Task: estimate the rev-vdW-DF2//r2SCAN+rVV10 result for the reaction GeH3SiH3(g) + H* → GeH3* + SiH4(g) (exchange with a surface group; the molecule's Ge atom gives one of its own H atoms to the leaving group, and takes the surface's) at a surface Si atom on H-covered Si(110) (1.25 nm² cell) (remark: not checked against measurements).
Answer: energy change on reactant adsorption (adsorbed minus separated) -0.26 eV, ΔE from infinitely separated reactants to infinitely separated products -0.22 eV, energy change on going from infinitely separated reactants to surface-bound products, before any desorb -0.40 eV and desorption energy E_des of the gaseous product 0.18 eV

Task: estimate the r²SCAN result for the nitrogen–lanthanum complex (N_O–La_Hf) in hafnon (HfSiO4) (charge 0, Cs symmetry, local vibrational mode: the only one, mainly a stretch of Si-N, in a phonon gap) (remark: its lab check passed, but had no case like this).
Answer: harmonic ¹⁴N → ¹⁵N isotope shift for the defect N atom -21.0 cm-1 and harmonic frequency shift on substituting ³⁰Si for ²⁸Si at a neighboring site 1.76 Å from the defect N atom -5.8 cm-1

Q: What does r²SCAN give for interstitial rhodium (Rh_i) diffusion in Hf (space group P63/mmc) (remark: not checked against measurements; activation energies built on it missed their lab check)?
A: The migration barrier E_m (∥ [010]) is 0.11 eV, the migration barrier within the (001) plane is 0.13 eV and the migration barrier in all three dimensions is 0.14 eV.

Task: estimate the HSE06 ΔSCF on r2SCAN geometries result for a hydroxyl's O at an O vacancy holding two H (charge +2) in amorphous In-Ga oxide (In:Ga = 1:1) (remark: a learned potential made the glass; without the cell's charged background, about 0.2 eV higher per unit of positive charge; some sites aren't minima in HSE06).
Answer: mean O 1s core-level binding-energy shift over 8 sites (relative to the O mean in the defect-free film) 1.49 eV, E_b(O 1s, lowest of 8 sites) − E_b(O 1s, defect-free film mean) 1.16 eV and highest of 8 site-resolved oxygen 1s binding-energy shifts, with the oxygen mean in the defect-free film taken as zero 1.68 eV

Q: What does a mean-field microkinetic model on RPBE//rev-vdW-DF2 (worse than guessing on published processes) give for MoOCl4/SiH2I2 thermal ALD of Mo5Si3 (MoOCl4 dosed first) on Si-terminated Mo5Si3(110) (doses: 10 Pa for 2 s then 100 Pa for 10 s, with 5 s purges) (remark: this model missed its lab check; some by-products' volatility is assumed; saturation is unsure, as dense layers rebuild the surface; no growth of Mo5Si3, with solid SiO2 favoured; that may be false, as this functional puts deposition too far uphill)?
A: The net Mo deposition per ALD cycle at 200 °C is 0.025 atoms/nm² and the net Si deposition per ALD cycle at 200 °C is 0.050 atoms/nm².

Task: estimate the ωB97M-V without VV10//ωB97X-D3(BJ) result for gaseous Te(tBu)Cl (name: (tert-butyl)chlorotellurium) (remark: not checked against measurements).
Answer: isotropic static electronic polarizability 15.8 Å3

Task: estimate the HSE result for the nitrogen–nitrogen complex (N_O–N_O) in monoclinic ZrO2 (in its lowest form at each charge) (remark: not checked against measurements).
Answer: min eig(P_ij), elastic dipole tensor, q = +4, E_F − E_VBM = 0 (positive for expansion) 4.4 eV, middle eigenvalue of the elastic dipole tensor, charge state +4, E_F at the valence band maximum (positive for lattice expansion) 16.4 eV and most positive principal value of the elastic dipole tensor for charge state +4, Fermi level pinned at the VBM (positive for an expansive defect) 19.7 eV

Task: estimate the LDA + Kubo-Greenwood on PBEsol geometries result for Br randomly substituted for Al in Al (space group Fm-3m) (2.9 per 100 lattice sites, atoms at rest, averaged over directions) (remark: many defects may have changed form on relaxing).
Answer: residual electrical resistivity 10.2 micro-ohm cm and residual electrical resistivity normalized by defect concentration 3.5 μΩ cm per % of sites

Task: estimate the r2SCAN ΔSCF result for the yttrium–magnesium complex (Y_Hf–Mg_Hf) in ordered Hf0.5Zr0.5O2 (space group Pc) (polar orthorhombic phase, Hf and Zr in alternate (001) planes, charge -1, atom: Y with 7 O at 2.14 to 3.05 Å, part of the defect) (remark: such values missed their lab check, which had only other elements).
Answer: Y 3d core-level binding energy shift relative to substitutional Y on the Hf site in charge state -1 0.29 eV, Y 3d initial-state CLS vs. Y_Hf (q = -1) 0.33 eV and final-state relaxation contribution to the Y 3d BE shift (reference: Y on the Hf sublattice at charge -1) -0.04 eV

Q: What does HSE give for a Si dangling bond (backed by two O and one Si) near the interface of SiO2 on Si(001) (model 2) (0.9 Å into the amorphous SiO2 from interface 1, total charge +1, reaction: Si-H → H in one of that atom's back bonds) (remark: one path at one site in one model; the bonds that change differ from those named; more than one step, with one saddle converged; this method missed its lab check)?
A: The E_‡ relative to the neutral passivated site and a separate hole at the Si VBM is 2.47 eV.

Task: estimate the HSE result for tungsten in an interstitial position (W_i) in 2H-MoTe2 (space group P63/mmc) (remark: a lower state may be missing; spin-orbit coupling matters here, and is left out; less sure for a partly filled d or f shell; this method missed its lab check).
Answer: trap level E_t − E_v (0/+) 0.16 eV and trap depth E_c − E_t (0/+) 1.05 eV

Task: estimate the PBEsol + non-self-consistent spin-orbit coupling on rescaled r2SCAN geometries result for a freestanding 0.84 nm thick membrane with (110) surface orientation, made of ZrSi2 (space group Cmcm) (14 atomic layers, both faces Si-terminated and cut 0.37 Å above the next Si layer, 300 K, current along [1-10]) (remark: not checked against measurements).
Answer: Sharvin conductance per unit width 2.81 G₀/nm, area-normalized ballistic conductance 0.263 ×10¹⁵ S/m², ballistic conductance per area normalized to the bulk value 1.09 and conductivity normalised by its bulk value at the same constant τ 0.568

Q: What does LC-ωPBE-D3(BJ)/SMD//B3LYP-D4 with no outer waters give for the aqueous conversion of [Y(C6H4O7)(H2O)5]⁻ (dodecahedral, singlet, ligand bound by 1 alcohol O and 2 carboxyl O) to [Y(C6H5O7)(OH)(H2O)4]⁻ (dodecahedral, singlet, ligand bound by 1 alcohol OH and 2 carboxyl O, protonated at coordinated alcohol O) (balanced by liquid water; ligand, in any protonation state: citrate) (remark: not checked against measurements)?
A: The change in standard Gibbs free energy at 25 °C is -2.2 kJ mol⁻¹.

Q: What does ωB97M-V/SMD//B3LYP-D4 with no outer waters give for the aqueous [Cr(C2H5O7P2)(H2O)4] complex (octahedral, quartet, ligand bound by 2 phosphoryl O, protonated at alcohol O and phosphoryl O; ligand, in any protonation state: 1-hydroxyethane-1,1-diphosphonate)?
A: The ε_HOMO is -9.688 eV, the LUMO eigenvalue (state may have diffuse character) is 0.453 eV, the gas-to-solution transfer energy (continuum solvent model) is -312.0 kJ mol⁻¹ and the dipole moment is 23.74 D.

Task: estimate the DD-PBE0 on HSE06 geometries result for a substitutional strontium impurity at the hafnium site (Sr_Hf) in o-HfO2 (space group Pca21) (charge -1, spin 1/2, about C1 symmetry) (remark: this charge is never the stable one; the electron may be partly the host's own).
Answer: integrated spin density summed over all Hf sites -0.02 electrons, integrated spin density summed over all O sites 1.00 electrons and integrated spin density summed over all Sr sites 0.02 electrons

Task: estimate the DD-PBE0 result for interstitial H in amorphous In-Al-Zn-O with an In:Al:Zn atomic ratio of 3:1:2 (154-atom sample no. 3) (remark: a learned potential made the glass; not checked against measurements).
Answer: E_c − E(+1/-1) between the ground-state sites of the two charge states (q = -1: hydride only) -0.61 eV and E_c − E(+1/-1), lowest-energy site for each charge state -0.35 eV

Q: What does LAK on r2SCAN geometries give for an H atom (of a hydroxyl; nearest O at 0.968 and 2.50 Å; its O has Zn at 2.00 Å (which has 4 O), Zn at 2.01 Å (4 O), Zn at 2.07 Å (5 O)) at an O vacancy holding two H (charge +2; as one H on metal and a hydroxyl; the missing O was bonded to 3 In and 1 Zn; nearest metals Zn at 1.7 Å, In at 2.0 Å, In at 2.6 Å, In at 3.0 Å and In at 3.6 Å) in amorphous oxide of In and Zn in the atomic ratio 1:3 (remark: such values missed their lab check, which had only other elements; a learned potential made the glass)?
A: The ²H quadrupole coupling constant C_Q is 0.296 MHz and the asymmetry parameter η of the electric field gradient tensor is 0.01.

Task: estimate the r2SCAN on HSE06 geometries result for Te on O's site in wurtzite ZnO (space group P63mc) (charge +1, spin 1/2, about C1 symmetry, nucleus: O with 4 Zn at 1.95 to 2.01 Å, 3.18 Å from the atom with the most spin).
Answer: oxygen-17 quadrupole coupling constant (QCC) -1.25 MHz and ∫(ρ↑ − ρ↓) dV over the atom's Voronoi cell 0.093 electrons

Q: What does HSE06 on r2SCAN geometries give for an In atom (neighbours O at 2.09 and 2.14 Å; H at 2.02 Å; nearest metal Zn at 3.24 Å; 1.59 Å from the defect) with the most spin in its sphere at an O vacancy holding one H (charge 0; as H on metal; the missing O was bonded to 2 In and 2 Zn; nearest metals In at 1.6 Å, In at 2.1 Å, Zn at 2.3 Å, Zn at 3.1 Å and Zn at 3.5 Å) in In-Ga-Zn oxide (amorphous, 5:1:6 metal atomic ratio) (remark: not checked against measurements; a learned potential made the glass; it may ionize in a larger cell; this method's Ga and In couplings were 30 to 70% too small in two measured radicals; the isotropic part lacks core polarization; this form is never the stable one in HSE06)?
A: The isotropic hyperfine interaction with the indium-115 nucleus is 7521 MHz, the ¹¹⁵In hyperfine interaction along the principal axis of weakest coupling is 7428 MHz, the A_mid(¹¹⁵In) (hyperfine principal value of intermediate magnitude) is 7432 MHz and the largest-magnitude eigenvalue of the In-115 hyperfine matrix is 7703 MHz.

Q: What does harmonic transition-state theory on rev-vdW-DF2 give for the reaction O3* → O2* + O* on Ir(111) precovered with 1.2 (EtCp) per nm² (1.61 nm² cell) (remark: this method missed its lab check on clean surfaces' barriers; an adsorbed state may be short-lived; it may split as it lands; no saddle, as the path falls straight to the products)?
A: The log10(k_1/s⁻¹), forward step, T = 200 °C is 11.9, the log10(k_1/s⁻¹), forward step, T = 300 °C is 12.0 and the log10(k_1/s⁻¹), forward step, T = 400 °C is 12.1.

Task: estimate the r2SCAN ΔSCF on r2SCAN+rVV10 geometries result for a C atom (in C5HF4O2; bonded to 2 C and O) of reacted hexafluoroacetylacetone (enol) (split into C5HF4O2 (on Ti), 2 × F (on Ti) and H (on Ti)) on clean (0001) surface of titanium (coverage 0.84 per nm²) (remark: not checked against measurements; other products may be lower).
Answer: core-level C 1s binding-energy shift (relative to C bonded to O and 2 C in gaseous Hhfac, 1.31, 1.36 and 1.52 Å from its heavy neighbours, after adding the adsorbate-free surface's work function) -3.22 eV, initial-state part of the C 1s shift (relative to C bonded to O and 2 C in gaseous Hhfac, 1.31, 1.36 and 1.52 Å from its heavy neighbours, after adding the adsorbate-free surface's work function) -0.85 eV and final-state (screening) part of the C 1s shift (relative to C bonded to O and 2 C in gaseous Hhfac, 1.31, 1.36 and 1.52 Å from its heavy neighbours, after adding the adsorbate-free surface's work function) -2.37 eV

Task: estimate the RPBE//r2SCAN+rVV10 result for Ge(100)-(2×1):H (one H on each dimer atom) with 6.3 H per nm² replaced by Cl (1.28 nm² cell) (remark: r2SCAN+rVV10 missed its lab check on level shifts).
Answer: ΔE_vac vs. the unmodified surface (referenced to the potential deep in the slab) 1.49 eV

Q: What does r2SCAN with half a core hole give for an O atom (neighbours Ga at 1.89 Å (which has 4 O), Ga at 1.89 Å (4 O), Zn at 2.09 Å (5 O), Zn at 2.16 Å (4 O)) in amorphous oxide of Ga and Zn in the atomic ratio 1:1 (defect-free, quenched sample 5, 1 eV broadening, energy scale calibrated to ZnO's measured peak) (remark: such values missed their lab check; a learned potential made the glass)?
A: The leading-edge position of the O K-edge XAS at σ_abs = 0.25 Mb is 533.16 eV, the normalized first moment of the O K-edge XAS spectrum over 528–548 eV is 538.96 eV, the O K-edge XAS peak position (1st of 2 peaks) is 535.8 eV and the photon energy of O K-edge absorption peak 2 of 2 is 543.9 eV.

Q: What does rev-vdW-DF2 give for AlH(iPr-amd) adsorbed on Al/Cu-terminated η2-CuAl(001) (axes b < c < a) (iPr-amd: N,N'-diisopropylacetamidinate)?
A: The Al–N bond length in the adsorbate is 1.97 angstrom, the longest intra-adsorbate C-N bond length is 1.57 angstrom and the Al–H bond length in the adsorbate is 1.60 angstrom.

Task: estimate the r²SCAN result for interstitial H near the Si2N2O/Si(001) interface (0.4 Å into the amorphous Si2N2O from interface 2, bonded to 1 N at charge +1, bonded to 1 N at charge -1) (remark: one site in one model; shallow levels aren't counted).
Answer: thermodynamically stable charge state across the entire band gap of Si 1 e

Task: estimate the HSE result for Cu on B's site in BN (space group F-43m) (net spin 3 μB at charge +1 and 2 μB at charge 0).
Answer: mass-weighted structural difference ΔQ = (Σ m_i ΔR_i²)^½ between charge states +1 and 0 0.77 amu^½ Å and maximum ionic displacement between the +1 and 0 charge states 0.07 angstrom

Task: estimate the DD-RSH-CAM result for a substitutional sodium impurity at the silicon site (Na_Si) in Si2CN4 (space group Aea2).
Answer: emission FWHM at 300 K for electron capture in charge state -2 0.86 eV

Task: estimate the HSE result for the hydrogen–vacancy complex (H_i–Vac_As) in zinc-blende GaAs (net spin 1 μB at charge -1 and 0 μB at charge -2) (remark: one charge is never the lowest (negative U); the same atoms are lower as another defect).
Answer: trap level E_t − E_v (2−/−) 1.06 eV and trap depth E_c − E_t (2−/−) 0.30 eV

Task: estimate the transition-state theory on rev-vdW-DF2//r2SCAN+rVV10 result for the reaction O-H* + O-GeCl3* → (O)2GeCl2* + HCl (later ligand exchange; following O-H* + GeCl4 → O-GeCl3* + HCl; the grafted Ge is bonded to one O of the surface) on a-SiO2 with 4.1 OH/nm² (1.45 nm² cell) (remark: r2SCAN+rVV10 missed its lab check on barriers; a higher saddle may lie on the way; one patch of a glass that a learned potential made).
Answer: log10 of the rate constant in s⁻¹ at 100 °C -2.4, log10 of the rate constant in s⁻¹ at 200 °C 0.7, log10 of the rate constant in s⁻¹ at 300 °C 2.7 and log10 of the rate constant in s⁻¹ at 400 °C 4.1

Task: estimate the LAK with a full core hole on r2SCAN geometries result for an O atom (neighbours Zn at 1.87 Å (which has 3 O), Zn at 1.89 Å (4 O), Zn at 1.89 Å (4 O), Zn at 2.20 Å (5 O); 3.66 Å from the defect) at an O vacancy (charge +2; the missing O was bonded to 4 Zn; nearest metals Zn at 2.3 Å, Zn at 2.4 Å, Zn at 2.6 Å, Zn at 3.3 Å and Zn at 3.4 Å) in amorphous oxide of Ga and Zn in the atomic ratio 1:5 (1 eV broadening, energy scale calibrated to ZnO's measured peak) (remark: such values missed their lab check; a learned potential made the glass).
Answer: leading-edge position of the O K-edge XAS at σ_abs = 0.25 Mb 531.74 eV, normalized first moment of the O K-edge XAS spectrum over 528–548 eV 538.71 eV, O K-edge XAS peak position (1st of 4 peaks) 533.8 eV, photon energy of O K-edge absorption peak 2 of 4 537.0 eV, hν at O K-edge XAS peak 3 of 4 541.3 eV and O K-edge XAS peak position (4th of 4 peaks) 545.3 eV

Q: What does DD-PBE0 on HSE06 geometries give for Al on C's site next to O on C's site in C (space group Fd-3m) (charge 0, spin 1/2, about Cs symmetry, nucleus: C with 4 C at 1.53 to 1.55 Å, 2.34 Å from the atom with the most spin)?
A: The isotropic HFCC for ¹³C is 28.5 MHz, the axial component b of the carbon-13 hyperfine tensor (A∥ = a + 2b) is 3.52 MHz and the ∫(ρ↑ − ρ↓) dV over the atom's Voronoi cell is 0.029 electrons.

Task: estimate the LAK with a full core hole on r2SCAN geometries result for an O atom (neighbours Ga at 1.90 Å (which has 4 O), Ga at 1.99 Å (5 O), In at 2.14 Å (6 O), In at 2.60 Å (5 O); 2.51 Å from the defect) at an O vacancy (charge 0; the missing O was bonded to 1 In and 2 Ga; nearest metals Ga at 1.3 Å, In at 1.9 Å, Ga at 2.0 Å, Zn at 3.3 Å and Ga at 3.4 Å) in amorphous In-Ga-Zn oxide (In:Ga:Zn = 1:4:1) (1 eV broadening, energy scale calibrated to ZnO's measured peak) (remark: not checked against measurements; a learned potential made the glass).
Answer: X-ray absorption cross-section σ at O K-edge peak 1 of 4 1.31 Mb, oxygen K-edge photoabsorption cross section at peak 2 of 4 0.52 Mb, oxygen K-edge X-ray absorption cross section at peak 3 of 4 0.54 Mb and maximum cross-section of the 4th of 4 peaks in the O K-edge absorption spectrum 0.62 Mb